DFT results

At the DFT (r2SCAN) level, a (111)-oriented Hf6Sn2O surface (space group Fm-3m, #225) shows a work function φ of 4.18 eV.
At the DFT (r2SCAN) level, the (010) surface of HfTaPt4 (space group Amm2) shows a work function φ of 5.10 eV.